Computed values

r2SCAN predicts that Al<sub>4</sub>RhCu<sub>3</sub> (Im-3m) has a volume of 13.0 Å³ per atom. r2SCAN+rVV10 predicts that AlInSe<sub>2</sub>Te (Cm) (+0.8% equibiaxial strain in (001)) has a volume of 26.4 Å³ per atom. HSE06 predicts that ordered Sn<sub>0.5</sub>Ge<sub>1.5</sub>C (P3m1) (+0.8% equibiaxial strain in (0001)) has a volume of 17.1 Å³ per atom. PBEsol gives TaCsN<sub>2</sub> (I-42d) a volume of 20.9 Å³ per atom.